Simulation summary

Crystal, Symmetry, Case, Theory, Remark, Result, experiment
PdNiAg2, "Pmmm, no. 47", +0.8% biaxial strain in the (010) plane, DFT-r2SCAN, doubtful, density of states within about 0.2 eV of the Fermi energy 0.692 states/eV per atom; spin polarisation in the vicinity of the Fermi level -56.59 %, -
HfSiO4, Cmmm, -, DFT-r2SCAN, doubtful: it includes the strain energy of another functional's geometry, formation enthalpy -3.10 eV/atom, "HfSiO4 (hafnon (zircon structure), I41/amd): formation enthalpy -2050.6 kJ/mol (298 K, drop solution calorimetry)"
Cs2AgGaCl6, "P-3m1, no. 164", +0.8% uniaxial strain along [0001], SCAN, doubtful, hole effective mass (harmonic mean over directions) 5.006 m_e, -
BaPbSn2O6, I4mm, -, MACE-MPA-0 (machine-learned potential), -, volume per atom 14.5 A^3/atom, -